DFT results

r2SCAN + Boltzmann transport with a constant relaxation time gives Ca$_{2}$Ag$_{7}$ (space group Cmcm) (r2SCAN structure, axes b < a < c) (remark: this method missed its lab check on Hall coefficients for a constant mean free path) a weak-field ordinary Hall coefficient at 295 K with the magnetic field along the a axis of 2.99 ×10⁻¹⁰ m³/C, an ordinary Hall coefficient for B ∥ b and ω$_{cτ}$ ≪ 1 at 295 K (R$_{H}$ < 0 for electrons) of 1.32 ×10⁻¹⁰ m³/C, a 295 K low-field ordinary Hall coefficient (B along c, electrons negative, holes positive) of 4.80 ×10⁻¹⁰ m³/C and a direction-averaged ordinary low-field Hall coefficient R$_{H}$ at 295 K (negative for electrons) of 3.04 ×10⁻¹⁰ m³/C. r2SCAN with spin–orbit coupling + Boltzmann transport with a constant relaxation time predicts that Sr$_{2}$Pd$_{2}$Al (space group Fdd2) (r2SCAN structure, axes c < a < b) (remark: the same calculation in r2SCAN missed its lab check on Hall coefficients for a constant mean free path; the mean Hall coefficient's sign depends on the scattering that is assumed) has a weak-field ordinary Hall coefficient at 295 K with the magnetic field along the a axis of -7.13 ×10⁻¹⁰ m³/C, an ordinary Hall coefficient for B ∥ b and ω$_{cτ}$ ≪ 1 at 295 K (R$_{H}$ < 0 for electrons) of -2.50 ×10⁻¹⁰ m³/C, a 295 K low-field ordinary Hall coefficient (B along c, electrons negative, holes positive) of -12.3 ×10⁻¹⁰ m³/C and a direction-averaged ordinary low-field Hall coefficient R$_{H}$ at 295 K (negative for electrons) of -7.30 ×10⁻¹⁰ m³/C. HSE06 + Boltzmann transport with a constant relaxation time predicts that TaRhGe (space group Pnma) (r2SCAN structure, axes b < a < c) (remark: the same calculation in r2SCAN missed its lab check on Hall coefficients for a constant mean free path; the mean Hall coefficient's sign depends on the scattering that is assumed) has a weak-field ordinary Hall coefficient at 295 K with the magnetic field along the a axis of -17.8 ×10⁻¹⁰ m³/C, an ordinary Hall coefficient for B ∥ b and ω$_{cτ}$ ≪ 1 at 295 K (R$_{H}$ < 0 for electrons) of -2.89 ×10⁻¹⁰ m³/C, a 295 K low-field ordinary Hall coefficient (B along c, electrons negative, holes positive) of -42.8 ×10⁻¹⁰ m³/C and a direction-averaged ordinary low-field Hall coefficient R$_{H}$ at 295 K (negative for electrons) of -21.2 ×10⁻¹⁰ m³/C. r2SCAN + Boltzmann transport with a constant mean free path gives CsCl-type RhIn (space group Pm-3m) (r2SCAN structure) (remark: this method missed its lab check; the lattice has imaginary phonons at 295 K in one or more functionals; the mean Hall coefficient's sign depends on the scattering that is assumed) a low-field Hall coefficient R$_{0}$ at T = 295 K of -1.85 ×10⁻¹⁰ m³/C. PBEsol + Boltzmann transport with a constant relaxation time gives YPtSi (space group Pnma) (r2SCAN structure, axes b < a < c) (remark: the same calculation in r2SCAN missed its lab check on Hall coefficients for a constant mean free path; a component's sign depends on the scattering that is assumed; so anisotropic that a polycrystal's value can lie far from the mean) a weak-field ordinary Hall coefficient at 295 K with the magnetic field along the a axis of 6.75 ×10⁻¹⁰ m³/C, an ordinary Hall coefficient for B ∥ b and ω$_{cτ}$ ≪ 1 at 295 K (R$_{H}$ < 0 for electrons) of 0.693 ×10⁻¹⁰ m³/C, a 295 K low-field ordinary Hall coefficient (B along c, electrons negative, holes positive) of 3.99 ×10⁻¹⁰ m³/C and a direction-averaged ordinary low-field Hall coefficient R$_{H}$ at 295 K (negative for electrons) of 3.81 ×10⁻¹⁰ m³/C. LAK + Boltzmann transport with a constant mean free path predicts that LaCuPb (space group P63/mmc) (r2SCAN structure) (remark: the same calculation in r2SCAN missed its lab check; the mean Hall coefficient's sign depends on the scattering that is assumed; so anisotropic that a polycrystal's value can lie far from the mean) has a weak-field ordinary Hall coefficient at 295 K with the magnetic field along the a axis of -6.33 ×10⁻¹⁰ m³/C, a 295 K low-field ordinary Hall coefficient (B along c, electrons negative, holes positive) of -0.547 ×10⁻¹⁰ m³/C and a direction-averaged ordinary low-field Hall coefficient R$_{H}$ at 295 K (negative for electrons) of -4.41 ×10⁻¹⁰ m³/C. HSE06 + Boltzmann transport with a constant relaxation time gives bismuth iridate (Bi$_{2}$Ir$_{2}$O$_{7}$) (space group Fd$\bar{3}$m) (r2SCAN structure) (remark: the same calculation in r2SCAN missed its lab check on Hall coefficients for a constant mean free path) a low-field Hall coefficient R$_{0}$ at T = 295 K of 3.11 ×10⁻¹⁰ m³/C. r2SCAN with spin–orbit coupling + Boltzmann transport with a constant relaxation time predicts that BaPtAs$_{2}$ (space group Cmcm) (r2SCAN structure, axes c < a < b) (remark: the same calculation in r2SCAN missed its lab check on Hall coefficients for a constant mean free path; so anisotropic that a polycrystal's value can lie far from the mean) has a weak-field ordinary Hall coefficient at 295 K with the magnetic field along the a axis of -3.53 ×10⁻¹⁰ m³/C, an ordinary Hall coefficient for B ∥ b and ω$_{cτ}$ ≪ 1 at 295 K (R$_{H}$ < 0 for electrons) of 0.968 ×10⁻¹⁰ m³/C, a 295 K low-field ordinary Hall coefficient (B along c, electrons negative, holes positive) of 7.43 ×10⁻¹⁰ m³/C and a direction-averaged ordinary low-field Hall coefficient R$_{H}$ at 295 K (negative for electrons) of 1.62 ×10⁻¹⁰ m³/C. HSE06 + Boltzmann transport with a constant mean free path predicts that LiCu$_{2}$Si (space group Fm$\bar{3}$m) (r2SCAN structure) (remark: the same calculation in r2SCAN missed its lab check) has a low-field Hall coefficient R$_{0}$ at T = 295 K of 1.63 ×10⁻¹⁰ m³/C. HSE06 + Boltzmann transport with a constant mean free path gives HfNi$_{4}$As$_{2}$ (space group P4$_{2}$/mnm) (r2SCAN structure) (remark: the same calculation in r2SCAN missed its lab check) a weak-field ordinary Hall coefficient at 295 K with the magnetic field along the a axis of -0.031 ×10⁻¹⁰ m³/C, a 295 K low-field ordinary Hall coefficient (B along c, electrons negative, holes positive) of 3.44 ×10⁻¹⁰ m³/C and a direction-averaged ordinary low-field Hall coefficient R$_{H}$ at 295 K (negative for electrons) of 1.13 ×10⁻¹⁰ m³/C. HSE06 + Boltzmann transport with a constant relaxation time predicts that SrPdCd2 (space group Cmcm) (r2SCAN structure, axes a < c < b) (remark: the same calculation in r2SCAN missed its lab check on Hall coefficients for a constant mean free path; the mean Hall coefficient's sign depends on the scattering that is assumed; so anisotropic that a polycrystal's value can lie far from the mean) has a weak-field ordinary Hall coefficient at 295 K with the magnetic field along the a axis of -1.36 ×10⁻¹⁰ m³/C, an ordinary Hall coefficient for B ∥ b and ω$_{cτ}$ ≪ 1 at 295 K (R$_{H}$ < 0 for electrons) of 1.15 ×10⁻¹⁰ m³/C, a 295 K low-field ordinary Hall coefficient (B along c, electrons negative, holes positive) of 2.20 ×10⁻¹⁰ m³/C and a direction-averaged ordinary low-field Hall coefficient R$_{H}$ at 295 K (negative for electrons) of 0.666 ×10⁻¹⁰ m³/C. r2SCAN + Boltzmann transport with a constant mean free path predicts that Nb2Se3 (space group P21/m) (r2SCAN structure, axes b < a < c) (remark: this method missed its lab check; a component's sign depends on the scattering that is assumed; the bands' parts of the mean Hall coefficient nearly cancel, so unequal scattering could change even its sign; so anisotropic that a polycrystal's value can lie far from the mean) has a direction-averaged ordinary low-field Hall coefficient R$_{H}$ at 295 K (negative for electrons) of 0.634 ×10⁻¹⁰ m³/C. r2SCAN with spin–orbit coupling + Boltzmann transport with a constant mean free path predicts that Sr$_{3}$Au$_{2}$ (space group R$\bar{3}$) (r2SCAN structure) (remark: the same calculation in r2SCAN missed its lab check; the mean Hall coefficient's sign depends on the scattering that is assumed) has a weak-field ordinary Hall coefficient at 295 K with the magnetic field along the a axis of 8.66 ×10⁻¹⁰ m³/C, a 295 K low-field ordinary Hall coefficient (B along c, electrons negative, holes positive) of -2.78 ×10⁻¹⁰ m³/C and a direction-averaged ordinary low-field Hall coefficient R$_{H}$ at 295 K (negative for electrons) of 4.84 ×10⁻¹⁰ m³/C. PBEsol + Boltzmann transport with a constant mean free path predicts that SrCd$_{2}$ (space group Imma) (r2SCAN structure, axes a < b < c) (remark: the same calculation in r2SCAN missed its lab check) has a weak-field ordinary Hall coefficient at 295 K with the magnetic field along the a axis of -1.55 ×10⁻¹⁰ m³/C, an ordinary Hall coefficient for B ∥ b and ω$_{cτ}$ ≪ 1 at 295 K (R$_{H}$ < 0 for electrons) of 2.61 ×10⁻¹⁰ m³/C, a 295 K low-field ordinary Hall coefficient (B along c, electrons negative, holes positive) of 0.895 ×10⁻¹⁰ m³/C and a direction-averaged ordinary low-field Hall coefficient R$_{H}$ at 295 K (negative for electrons) of 0.652 ×10⁻¹⁰ m³/C. PBEsol + Boltzmann transport with a constant mean free path gives ZrMoSi (space group Pnma) (r2SCAN structure, axes b < a < c) (remark: the same calculation in r2SCAN missed its lab check; a component's sign depends on the scattering that is assumed) a weak-field ordinary Hall coefficient at 295 K with the magnetic field along the a axis of 0.510 ×10⁻¹⁰ m³/C, an ordinary Hall coefficient for B ∥ b and ω$_{cτ}$ ≪ 1 at 295 K (R$_{H}$ < 0 for electrons) of -4.72 ×10⁻¹⁰ m³/C, a 295 K low-field ordinary Hall coefficient (B along c, electrons negative, holes positive) of -2.34 ×10⁻¹⁰ m³/C and a direction-averaged ordinary low-field Hall coefficient R$_{H}$ at 295 K (negative for electrons) of -2.18 ×10⁻¹⁰ m³/C. PBEsol + Boltzmann transport with a constant relaxation time gives Cu2As (space group P4/nmm) (r2SCAN structure) (remark: the same calculation in r2SCAN missed its lab check on Hall coefficients for a constant mean free path) a weak-field ordinary Hall coefficient at 295 K with the magnetic field along the a axis of 0.688 ×10⁻¹⁰ m³/C, a 295 K low-field ordinary Hall coefficient (B along c, electrons negative, holes positive) of 1.45 ×10⁻¹⁰ m³/C and a direction-averaged ordinary low-field Hall coefficient R$_{H}$ at 295 K (negative for electrons) of 0.941 ×10⁻¹⁰ m³/C.